Calculated properties

At the GGA-PBEsol level, SnGeSi (P3m1, trigonal) shows a mean atomic volume of 25.6 Å³ per atom.
At the GGA-PBEsol level, a (100) film of CoMnF<sub>4</sub> (thickness ≈ 10 Å, indexed as {110} in the underlying tetragonal cell, Br substituted for the outermost F) shows a density of states within about 0.2 eV of the Fermi energy of 0.439 states/eV per atom, a spin polarisation near the Fermi level of -44.21 % and a largest atomic spin magnetic moment of 4.150 μB.
At the GGA-PBE level, the (100) surface of IrPtSi2 (Pmn21) (3.5 Å film) (remark: doubtful: it includes the strain energy of another functional's geometry) shows a surface energy σ of 1.48 J m⁻².
At the WC level, a (11-20) slab of wurtzite AlP (t<sub>film</sub> = 7.7 Å) shows an ionization potential (IP) of 5.94 eV.